Computed values

r2SCAN+U run on CaCu₃Mn₃TiO₁₂ [Im-3], statistically disordered mixed crystal finished: average Mn–O bond length = 1.91 Å, average Ti–O bond length = 1.95 Å
r²SCAN run on Ag₁₋ₓAlₓ (x = 0.508) [Fm-3m], statistically disordered mixed crystal finished: mean nearest-neighbour Ag–Ag distance = 2.91 Å, average Ag–Al bond length = 2.82 Å, mean nearest-neighbour Al–Al distance = 2.86 Å
r2SCAN+U run on GdVₓFe₁₋ₓO₃ (x = 0.5) [Pnma], statistically disordered mixed crystal finished: average V–O bond length = 2.01 Å, average Fe–O bond length = 2.02 Å